DFT results

formula, theory, remark, Cahill-Pohl minimum thermal conductivity at 300 K [W/m-K], Cahill minimum lattice thermal conductivity κ_min at high temperature [W/m-K], longitudinal acoustic velocity [km/s], shear wave velocity [km/s]
amorphous Sn45In32Ga23 oxide, r²SCAN+rVV10, a learned potential made the glass, 0.95, 1.1, 5.07, 2.64
amorphous C49H24Si17N10 at 1.893 g/cm³, r²SCAN+rVV10, a learned potential made the glass, 1.5, 2.0, 8.06, 4.73
"a-In2O3-HfO2-Ga2O3 (38.5 mol% In2O3 and 15.4 mol% Ga2O3, balance HfO2)", r²SCAN+rVV10, a learned potential made the glass, 0.85, 0.93, 4.58, 2.33
a-Si0.18C0.82 (ρ = 2.303 g/cm³), r²SCAN+rVV10, a learned potential made the glass, 1.6, 2.6, 10.5, 6.16
"a-ZnO-GeO2 (26 mol% GeO2, balance ZnO)", r²SCAN+rVV10, a learned potential made the glass, 0.92, 1.0, 4.96, 2.48
"a-HfO2-ZrO2-Al2O3 (26 mol% ZrO2 and 4.2 mol% Al2O3, balance HfO2)", r²SCAN+rVV10, a learned potential made the glass, 0.96, 1.1, 5.06, 2.58
"a-GeO2-In2O3-SnO2-ZnO (33.9 mol% SnO2, 17 mol% In2O3 and 14 mol% ZnO, balance GeO2)", r²SCAN+rVV10, a learned potential made the glass, 0.91, 1.0, 4.95, 2.54
a-As50Te33Sb17, r²SCAN+rVV10, a learned potential made the glass; its conductivities tend to be high, 0.29, 0.29, 2.43, 1.32
amorphous ZnO-doped SiO2 (17 mol% ZnO), r²SCAN+rVV10, a learned potential made the glass; the cells have voids, 0.96, 1.1, 5.30, 3.17
amorphous Si32Te63Se5, r²SCAN+rVV10, a learned potential made the glass; its conductivities tend to be high, 0.23, 0.24, 2.20, 1.22
"a-Al2O3-GeO2 (41.8 mol% Al2O3, balance GeO2)", r²SCAN+rVV10, a learned potential made the glass, 1.2, 1.4, 6.19, 3.48
a-Hf0.62Mg0.17Zr0.15Si0.06O1.54N0.19, r²SCAN+rVV10, a learned potential made the glass, 0.94, 1.0, 4.86, 2.61